DFT results

substrate-free ZrO₂ film 6 cation layers thick, cut parallel to the (1̄11) plane of the monoclinic P21/c crystal, no surface passivation, Gd incorporated on Zr sites of the second cation layer from the top, 2 per 44 Å² cell along with 1 oxygen vacancy; LDA on r2SCAN+rVV10 geometries (remark: the same calculation in r2SCAN+rVV10 missed its lab check; includes a move of the O vacancy to the surface); segregation energy from the film's middle (negative if favorable): -0.619 eV per Gd